monoclinic SbAs<sub>2</sub>Se<sub>6</sub> [No. 15] was studied in HSE06, where its calculated band gap equals 0.0 eV.

Within r²SCAN+rVV10, monoclinic CsPb<sub>3</sub>Br<sub>7</sub> [No. 12] is found to have a distance to the next valence band of 0.01 eV.

triclinic C<sub>17</sub>H<sub>15</sub>IO<sub>2</sub>S [No. 2] was studied in r²SCAN+rVV10, where its hole mass (at 7° from the normal to the ab plane) equals 3.1 m_e, its hole mass (at 3° from a) equals 4.2 m_e and its hole mass (at 6° from the normal to the ac plane) equals 34 m_e.

monoclinic CsCaHgCl<sub>5</sub> [No. 15] was studied in r²SCAN+rVV10, where its field gradient Vzz (Cs) equals 6.21 ×10²¹ V/m², its field gradient's asymmetry (Cs) equals 0.46, its quadrupole coupling size (Cs) equals 0.515 MHz, its highest NQR line (Cs) equals 0.108 MHz, its field gradient Vzz (Ca) equals -2.71 ×10²¹ V/m² and its field gradient's asymmetry (Ca) equals 0.36.

orthorhombic MgFeScO<sub>4</sub> [No. 74] was studied in r²SCAN+U shifted to the HSE06 gap, where its refractive index at long wavelengths equals 1.96, its electronic permittivity equals 3.85, its refractive index at 589 nm equals 2.01, its birefringence at long wavelengths equals 0.039, its birefringence at 589 nm equals 0.043 and its Abbe number equals 26.

Sb-121 Mossbauer data on tetragonal Ca<sub>2</sub>Pt<sub>4</sub>SnSb<sub>3</sub> [No. 115] was studied in r²SCAN, where its mean isomer shift against InSb equals 1.39 mm/s.

ScIr2Ga7 [I4/mmm] was studied in r²SCAN, where its wavelength (dip in reflectance) equals 570 nm and its reflectance (dip in reflectance) equals 50 %.

Within r²SCAN+rVV10 shifted to the HSE06 gap, tetragonal Ba<sub>2</sub>Sr<sub>2</sub>Bi<sub>2</sub>S [No. 139] is found to have a calculated onset above band gap of 0.12 eV, an onset of direct absorption at 10 per μm of 1.81 eV, a direct absorption at 589 nm of 20 per μm and an efficiency of an ideal solar cell 0.5 μm thick by direct absorption of 28.6 %.

Within r²SCAN, monoclinic MgZnGa [No. 12] is found to have a mean Bader basin volume (Mg) of 6.7 Å³, a mean Bader basin volume (Zn) of 21.2 Å³ and a mean Bader basin volume (Ga) of 24.4 Å³.

Within r²SCAN+rVV10, rhombohedral Ga<sub>3</sub>Bi<sub>2</sub> [No. 167] is found to have a unscreened plasma energy of free electrons of 5.01 eV, a least unscreened plasma energy over polarisations of 4.61 eV, a lowest plasmon of 13.19 eV, a plasmonic quality −ε1/ε2 at 633 nm of 0.16, a sunlight absorbed by an opaque piece of 30 % and a daylight through a 10 nm film of 13 %.

CaMgAuIn [Amm2] was studied in r²SCAN (remark: metallic, and in good metals electrons carry most of the heat), where its bulk over shear modulus equals 2.44, its longitudinal sound speed equals 3.61 km/s, its transverse sound speed equals 1.86 km/s, its mean sound speed equals 2.08 km/s, its Debye temperature equals 216 K and its minimum lattice thermal conductivity equals 0.50 W/(m K).

tetragonal SiS<sub>2</sub> was studied in r²SCAN, where its electrons per atom (filled shells, Si 3p) equals 2.2, its electrons per atom (filled shells, S 3p) equals 4.6 and its band centre from the valence band top (filled shells, S 3p) equals -2.20 eV.

Within r²SCAN, hexagonal SrCu<sub>2</sub>Ge [No. 194] is found to have a quadrupole coupling size (Cu) of 32.1 MHz, a highest NQR line (Cu) of 16.1 MHz, a field gradient Vzz (Ge) of 3.73 ×10²¹ V/m², a field gradient's asymmetry (Ge) of 0.00, a quadrupole coupling size (Ge) of 17.7 MHz and a highest NQR line (Ge) of 2.95 MHz.

Ba2Zn2Sn [Cmmm] was studied in r²SCAN, where its formation energy equals -0.4 eV/atom.

orthorhombic Ag<sub>14</sub>ZnAl [No. 38] was studied in r²SCAN, where its volume equals 17 Å³/atom.

PaIrPd2 [P4/mmm] was studied in r²SCAN, where its interband ε2 (3 eV) equals 21 and its interband ε2 (5 eV) equals 13.